RbAlO2 in Fd-3m, biaxially strained by +3% in the (110) plane, cell otherwise fixed by GGA-PBE -> mean electron mass 0.39 m_e
AgI in F-43m by LDA -> energy of formation -0.4 eV/atom; vs measured: formation enthalpy -14.91 kcal/mol, or -0.3233 eV/atom (zinc blende (γ))
TaHfTe4 in P2/m by PBE+D3(BJ) -> calculated band gap 0.0 eV
PbSiCSn in P3m1, in the GeSiCSn lattice by GGA-PBE -> mean distance to the nearest neighbour 2.248 Å, mean distance from the Pb site to its first shell of neighbours 2.707 Å